Formula	System	Method	Remark	Result
rearranged form of amorphous Si3N4 with NH2 and NH	one impact of a neutral 25 eV Cl atom, incident along the normal, on a line that passes 1.12 Å from N 4.2 Å below the top and 0.41 Å from Si 5.2 Å below the top, slab at 0 K, depths below the host's highest atom, negative above it	r2SCAN molecular dynamics	one trajectory, not a mean; a learned potential made the glass	shortest projectile–atom distance in the 524.3 fs snapshot 2.15 Å
F-bearing amorphous SiO2, rearranged	one impact of a neutral 25 eV F atom, incidence ⊥ surface, F 0.56 Å off the incident axis at depth 1.4 Å, Si 0.92 Å off it at depth 2.3 Å, slab T = 0 K, depth from the top host atom (+ below, − above)	r2SCAN molecular dynamics	one trajectory, not a mean; a learned potential made the glass	shortest projectile–atom distance in the 0.6 fs snapshot 2.85 Å; shortest projectile–atom distance in the 4.5 fs snapshot 2.23 Å; shortest projectile–atom distance in the 8.5 fs snapshot 1.63 Å; shortest projectile–atom distance in the 13.8 fs snapshot 1.20 Å; shortest projectile–atom distance in the 21.3 fs snapshot 1.60 Å; shortest projectile–atom distance in the 29.9 fs snapshot 1.58 Å
pristine Cu(111)	one impact of a neutral 50 eV Ar atom, target at 0 K, bombarded at 75° to the normal, line of incidence 1.68 and 0.98 Å from two Cu atoms in the top surface plane, depth zero at the highest host atom, negative on the vacuum side	r2SCAN molecular dynamics	one trajectory, not a mean	shortest projectile–atom distance in the 145.8 fs snapshot 4.28 Å
adsorbate-free monoclinic HfO2(-111)	one impact of a neutral 50 eV Ar atom, tilted 75° from normal incidence, impact parameter 1.67 Å relative to Hf 0.9 Å under the top and 1.94 Å relative to O 0.4 Å under the top, 0 K, depth referenced to the highest host atom (negative above)	r2SCAN molecular dynamics	one trajectory, not a mean	shortest projectile–atom distance in the 25.9 fs snapshot 2.89 Å; shortest projectile–atom distance in the 30.1 fs snapshot 3.07 Å; shortest projectile–atom distance in the 55.3 fs snapshot 2.23 Å; shortest projectile–atom distance in the 61.4 fs snapshot 1.95 Å; shortest projectile–atom distance in the 77.2 fs snapshot 2.30 Å; shortest projectile–atom distance in the 107.4 fs snapshot 2.73 Å
W(110) with 14.2 nm⁻² of O added to the clean surface	one impact of a neutral 25 eV Ar atom, θi = 0°, aimed at a spot 0.1 Å from the highest-lying W atom, trajectory line 1.59 Å from O lying 1.2 Å above the top and 1.61 Å from O lying 1.2 Å above the top, T = 0 K, depth counted down from the host's highest atom, negative above it	r2SCAN molecular dynamics	one trajectory, not a mean	shortest projectile–atom distance in the 1.2 fs snapshot 3.46 Å; shortest projectile–atom distance in the 7.1 fs snapshot 2.90 Å; shortest projectile–atom distance in the 13 fs snapshot 2.39 Å; shortest projectile–atom distance in the 19.1 fs snapshot 2.03 Å; shortest projectile–atom distance in the 27.2 fs snapshot 1.74 Å; shortest projectile–atom distance in the 30.4 fs snapshot 1.66 Å
pristine Mo(110)	one impact of a neutral 25 eV Kr atom, perpendicular incidence, nominal impact point 0.1 Å from the topmost Mo, incidence axis 0.10 Å from Mo in the top layer and 1.47 Å from Mo 2.1 Å below that layer, Ts = 0 K, depth zero at the host's topmost atom and increasing into the bulk	r2SCAN molecular dynamics	one trajectory, not a mean	shortest projectile–atom distance in the 79.9 fs snapshot 3.23 Å; shortest projectile–atom distance in the 119.8 fs snapshot 3.69 Å; shortest projectile–atom distance in the 155 fs snapshot 4.16 Å; shortest projectile–atom distance in the 191 fs snapshot 4.65 Å
initially bare Si(100), with buckled dimers (p(2×2)), after adding 13.5 F per nm²	one impact of a neutral 5 eV Cl atom, incident along the normal, aimed at a point 0.1 Å from the highest Si atom, on a line that passes 1.30 Å from F 0.8 Å above the top and 1.50 Å from F 0.6 Å above the top, slab at 0 K, depths below the host's highest atom, negative above it	r2SCAN molecular dynamics	one trajectory, not a mean	shortest projectile–atom distance in the 1.3 fs snapshot 3.29 Å; shortest projectile–atom distance in the 13.2 fs snapshot 2.73 Å; shortest projectile–atom distance in the 25.1 fs snapshot 2.27 Å; shortest projectile–atom distance in the 42.4 fs snapshot 1.78 Å; shortest projectile–atom distance in the 44.7 fs snapshot 1.74 Å; shortest projectile–atom distance in the 74.3 fs snapshot 2.70 Å
Cl-covered Si0.5Ge0.5(100)(2×1) (two Cl per dimer, one on each atom)	one impact of a neutral 50 eV Ar atom, incident 75° off normal, on a line 1.85 Å from Cl 1.9 Å above the top and 1.08 Å from Cl 2.0 Å above the top, slab at 0 K, depth measured down from the highest host atom, negative above it	r2SCAN molecular dynamics	one trajectory, not a mean	shortest projectile–atom distance in the 0.8 fs snapshot 3.72 Å; shortest projectile–atom distance in the 5 fs snapshot 3.42 Å; shortest projectile–atom distance in the 9.2 fs snapshot 3.23 Å; shortest projectile–atom distance in the 13.4 fs snapshot 3.16 Å; shortest projectile–atom distance in the 17.6 fs snapshot 3.23 Å; shortest projectile–atom distance in the 21.7 fs snapshot 3.43 Å